Simulation summary

crystal	space group	case	functional	remark	result
C (carbon)	Fd3̄m, No. 227	substitutional Sb (SbC), charge 0, spin 1/2, about C3v symmetry, nucleus: C with 4 C at 1.53 to 1.57 Å, 2.97 Å from the atom with the most spin, mean of 3 alike	PBEsol on HSE06 geometries	the cell is far too small for this state	isotropic ¹³C hyperfine coupling constant 35.6 MHz; anisotropic ¹³C HFC A_aniso (A∥ = A_iso + 2A_aniso) 0.76 MHz; N↑ − N↓ in the atom's Voronoi cell 0.012 electrons
4H-SiC	P63mc	F on C's site next to Sc on Si's site, 4H polytype, charge +1, spin 1/2, on the hexagonal site of C and the quasi-cubic site of Si, about Cs symmetry, nucleus: C with 4 Si at 1.87 to 1.89 Å, 4.57 Å from the atom with the most spin	HSE	-	isotropic ¹³C hyperfine coupling constant 14.6 MHz; anisotropic ¹³C HFC A_aniso (A∥ = A_iso + 2A_aniso) 1.87 MHz; N↑ − N↓ in the atom's Voronoi cell 0.019 electrons; l = 0 projected spin population in the atom's PAW sphere 0.002 electrons; integrated p spin density inside the atomic PAW sphere 0.010 electrons